Simulation summary

[HSE06+D3] SiSeS [Pbcm], Pbcm order with 67% unlike pairs: calculated density = 2.745 g/cc, average nearest-neighbor distance ⟨dNN⟩ = 2.177 Å, a = 5.688 Å, lattice parameter b = 10.41 Å, cell length c = 5.684 Å; vs observed: SiSeS (phase not stated): density = 2.63 g/cm³ (orthorhombic, shock-synthesised)
[r2SCAN] tetragonal SnCrTh2N2As2 [P-4m2, No. 115]: calculated density = 8.332 g/cc, average nearest-neighbor distance ⟨dNN⟩ = 2.566 Å, a = 4.118 Å, cell length c = 9.549 Å, Cr-site bond length averaged over the 8 nearest neighbours = 2.845 Å
[r2SCAN] monoclinic InAlHgS2Te2 [C2, No. 5]: calculated density = 5.274 g/cc, average nearest-neighbor distance ⟨dNN⟩ = 2.457 Å, a = 8.416 Å, lattice parameter b = 11.05 Å, cell length c = 6.093 Å, lattice angle β of the conventional cell = 132.7 °
[r2SCAN] tetragonal GaCo4Mn3 [I4_1/amd, No. 141]: calculated density = 8.537 g/cc, average nearest-neighbor distance ⟨dNN⟩ = 2.446 Å, a = 5.686 Å, cell length c = 11.32 Å
[r2SCAN] CN [P-6m2]: calculated density = 3.580 g/cc, average nearest-neighbor distance ⟨dNN⟩ = 1.829 Å, a = 2.455 Å, cell length c = 2.313 Å, minimum nearest-neighbour distance for C = 1.829 Å
[r2SCAN] trigonal Bi2Ti3ScP2 [P-3m1, No. 164], ordering with P3m1 symmetry, 2% of pairs unlike: calculated density = 7.054 g/cc, average nearest-neighbor distance ⟨dNN⟩ = 2.600 Å
[r2SCAN] cubic IrGe [P2_13, No. 198]: calculated density = 15.07 g/cc, average nearest-neighbor distance ⟨dNN⟩ = 2.553 Å, a = 4.887 Å, Ir-site bond length averaged over the 13 nearest neighbours = 2.816 Å
[HSE06] tetragonal Ba3GeSe4 [P4/mmm, No. 123]: calculated density = 4.970 g/cc, average nearest-neighbor distance ⟨dNN⟩ = 3.072 Å, a = 4.568 Å, cell length c = 12.82 Å, Se-site bond length averaged over the 6 nearest neighbours = 3.222 Å
[r2SCAN] hexagonal In3PdIrNb3 [P-6, No. 174]: calculated density = 10.31 g/cc, average nearest-neighbor distance ⟨dNN⟩ = 2.809 Å, a = 7.639 Å, cell length c = 2.938 Å, Nb-site bond length averaged over the 12 nearest neighbours = 2.941 Å
[PBEsol] tetragonal VSe2 [P4_2/mnm, No. 136]: calculated density = 5.907 g/cc, average nearest-neighbor distance ⟨dNN⟩ = 2.405 Å, a = 5.975 Å, cell length c = 3.290 Å, Se-site bond length averaged over the 3 nearest neighbours = 2.427 Å
[r2SCAN] orthorhombic RuBaN3 [Cmcm, No. 63]: calculated density = 5.822 g/cc, average nearest-neighbor distance ⟨dNN⟩ = 1.805 Å, a = 4.161 Å, lattice parameter b = 13.22 Å, cell length c = 5.816 Å, minimum nearest-neighbour distance for Ru = 1.858 Å
[r2SCAN+rVV10] monoclinic WHfSeTe3 [Pm, No. 6]: calculated density = 8.628 g/cc, average nearest-neighbor distance ⟨dNN⟩ = 2.687 Å, a = 6.378 Å, lattice parameter b = 3.691 Å, cell length c = 6.738 Å, lattice angle β of the conventional cell = 90.77 °
[r2SCAN] hexagonal SnGe [P6_3mc, No. 186]: calculated density = 5.530 g/cc, average nearest-neighbor distance ⟨dNN⟩ = 2.649 Å, a = 4.317 Å, cell length c = 7.119 Å, Sn-site bond length averaged over the 4 nearest neighbours = 2.652 Å
[r2SCAN] cubic RhMoTi2 [Pm-3m, No. 221]: calculated density = 8.073 g/cc, average nearest-neighbor distance ⟨dNN⟩ = 2.698 Å, a = 6.235 Å
[r2SCAN] tetragonal WMoSe6 [P4mm, No. 99]: calculated density = 4.490 g/cc, average nearest-neighbor distance ⟨dNN⟩ = 2.337 Å, a = 6.653 Å, cell length c = 6.296 Å, Se-site bond distance averaged over the first neighbor shell = 2.401 Å
[PBEsol] tetragonal Co2Fe3Mn2 [I4mm, No. 107] (remark: doubtful): calculated density = 9.007 g/cc, average nearest-neighbor distance ⟨dNN⟩ = 2.429 Å, a = 2.431 Å, cell length c = 24.66 Å, Co-site bond length averaged over the 12 nearest neighbours = 2.445 Å
[r2SCAN] Sc6MgZnO2 [Fm-3m], +1.6% biaxial strain in the (110) plane: calculated density = 3.690 g/cc, average nearest-neighbor distance ⟨dNN⟩ = 2.398 Å, shortest Zn–neighbor distance in the first coordination shell = 3.099 Å, longest Zn bond length in the first coordination shell = 3.170 Å, εzz (z normal to the (110) plane) = -0.694 %
[HSE06] trigonal Mg3Pb3SSe5 [P3m1, No. 156]: calculated density = 6.395 g/cc, average nearest-neighbor distance ⟨dNN⟩ = 2.842 Å, a = 4.064 Å, cell length c = 20.36 Å, Mg-site bond length averaged over the 6 nearest neighbours = 2.772 Å
[r2SCAN] monoclinic TiHf3Ca4O11 [Pm, No. 6]: calculated density = 6.064 g/cc, average nearest-neighbor distance ⟨dNN⟩ = 2.084 Å, a = 5.586 Å, lattice parameter b = 5.643 Å, cell length c = 7.991 Å, lattice angle β of the conventional cell = 90.90 °
[r2SCAN] orthorhombic Al2In2As3Sb [Fmm2, No. 42]: calculated density = 4.835 g/cc, average nearest-neighbor distance ⟨dNN⟩ = 2.542 Å, a = 8.461 Å, lattice parameter b = 8.514 Å, cell length c = 12.02 Å, Al-site bond length averaged over the 4 nearest neighbours = 2.532 Å
[r2SCAN] trigonal Pb3Cu3Se5Te [P3m1, No. 156]: calculated density = 8.010 g/cc, average nearest-neighbor distance ⟨dNN⟩ = 2.765 Å, a = 3.997 Å, cell length c = 20.00 Å, Cu-site bond length averaged over the 6 nearest neighbours = 2.674 Å
[r2SCAN] orthorhombic Sn2BiScCa2O9 [Cmmm, No. 65]: calculated density = 5.995 g/cc, average nearest-neighbor distance ⟨dNN⟩ = 2.124 Å, a = 5.679 Å, lattice parameter b = 17.25 Å, cell length c = 4.046 Å, Ca-site bond length averaged over the 12 nearest neighbours = 2.869 Å
[PBEsol] tetragonal Ni4Fe3W [I4/mmm, No. 139]: calculated density = 10.93 g/cc, average nearest-neighbor distance ⟨dNN⟩ = 2.471 Å, a = 3.494 Å, cell length c = 14.58 Å, Fe-site bond length averaged over the 12 nearest neighbours = 2.502 Å
[HSE06] hexagonal SrO [P6_3/mmc, No. 194]: calculated density = 4.228 g/cc, average nearest-neighbor distance ⟨dNN⟩ = 2.467 Å, a = 4.273 Å, cell length c = 5.147 Å, minimum nearest-neighbour distance for Sr = 2.467 Å; vs observed: SrO (rock salt, Fm-3m): density = 5.009 g/cm³ (polycrystal)
[r2SCAN] W2IrRh3Al2 [Amm2]: calculated density = 13.73 g/cc, average nearest-neighbor distance ⟨dNN⟩ = 2.604 Å
[r2SCAN] rhombohedral BeK4AsP [R3m, No. 160]: calculated density = 1.934 g/cc, average nearest-neighbor distance ⟨dNN⟩ = 2.767 Å, a = 5.625 Å, cell length c = 25.51 Å, Be-site bond length averaged over the 2 nearest neighbours = 2.026 Å
[r2SCAN] trigonal Zn4Pb4Se7Te [P3m1, No. 156]: calculated density = 6.065 g/cc, average nearest-neighbor distance ⟨dNN⟩ = 2.637 Å, a = 4.114 Å, cell length c = 33.08 Å, Pb-site bond length averaged over the 4 nearest neighbours = 3.011 Å
[r2SCAN] V6WNb [P4/mmm]: calculated density = 8.500 g/cc, average nearest-neighbor distance ⟨dNN⟩ = 2.635 Å, a = 4.314 Å, cell length c = 6.114 Å, Nb-site bond length averaged over the 8 nearest neighbours = 2.662 Å
[r2SCAN+rVV10] hexagonal SbB2N3 [P6_3/m, No. 176]: calculated density = 4.518 g/cc, average nearest-neighbor distance ⟨dNN⟩ = 1.584 Å, a = 4.967 Å, cell length c = 6.379 Å, Sb-site bond length averaged over the 3 nearest neighbours = 2.188 Å
[PBEsol] GdAgO2 [R-3m]: calculated density = 7.326 g/cc, average nearest-neighbor distance ⟨dNN⟩ = 2.096 Å, a = 3.564 Å, cell length c = 18.37 Å, Ag-site bond length averaged over the 2 nearest neighbours = 2.027 Å
[r2SCAN+rVV10] rhombohedral CrO2 [R3m, No. 160]: calculated density = 4.912 g/cc, average nearest-neighbor distance ⟨dNN⟩ = 1.897 Å, a = 2.608 Å, cell length c = 14.45 Å, O-site bond length averaged over the 3 nearest neighbours = 1.897 Å; vs observed: CrO2 (rutile, P42/mnm): density = 4.89 g/cm³ (X-ray density)
[r2SCAN] tetragonal GaY2CdO [P4/mmm, No. 123]: calculated density = 6.146 g/cc, average nearest-neighbor distance ⟨dNN⟩ = 2.515 Å, a = 4.620 Å, cell length c = 4.758 Å, Cd-site bond length averaged over the 2 nearest neighbours = 2.379 Å